Ag_Pt (next to 10 Pt and 2 W) in Pt8W (space group I4/mmm, No. 139) (1/24 substitution) was studied in r2SCAN+SOC, where its density of states within about 0.4 eV of the Fermi level equals 0.724 states/eV per atom. Ga2Au4Ag4Sb (space group C2/m, No. 12) was studied in HSE06, where its energy of formation equals -0.1 eV/atom. The (100) surface of DyCo2Ge2 (space group I4/mmm) (3.9 Å film) was studied in PBEsol, where its computed band gap equals 0.0 eV. a (100)-oriented MoWC2 surface (space group Imm2, No. 44) (film 4.3 angstroms in thickness) was studied in PET-MAD-S 1.6 (machine-learned potential), where its surface energy equals 3.8 J/m2. a (001)-oriented La3GeS2 surface (space group Immm, No. 71) (film 6.3 angstroms in thickness) was studied in rMS-RPBEl, where its density of states within about 0.2 eV of the Fermi level equals 0.464 states/eV per atom. S_O in IrSc3O (space group Cmcm, No. 63) (1/6 substitution) was studied in MACE-MPA-0 (machine-learned potential), where its substitution energy equals 3.5 eV. a (110)-oriented FeMoTa2 surface (space group Fm-3m, No. 225) (film 6.6 angstroms in thickness) was studied in PBEsol (remark: doubtful), where its density of states within about 0.2 eV of the Fermi level equals 1.064 states/eV per atom. a (11-20)-oriented Ga3InP3Sb surface (space group P3m1, No. 156) (film 10.1 angstroms in thickness) was studied in r2SCAN+rVV10+SOC (remark: doubtful: it includes the strain energy of another functional's geometry), where its surface energy equals 0.7 J/m2. Within r2SCAN+rVV10, an ultrathin sheet of GeBi2Se4 (space group R-3m, No. 166) (2 layers thick) is found to have a computed smallest direct gap of 0.778 eV. Within SevenNet-0 (machine-learned potential), a (110)-oriented GaAu2Zr surface (space group Fm-3m, No. 225) (film 9.3 angstroms in thickness) is found to have a surface energy of 0.7 J/m2. CuAuPt4 (space group P4/mmm, No. 123) was studied in HSE06, where its computed band gap equals 0.0 eV. Within SevenNet-0 (machine-learned potential), CaLa2RhS2O4 (space group P-1) is found to have an elastic Debye temperature of 334.1 K.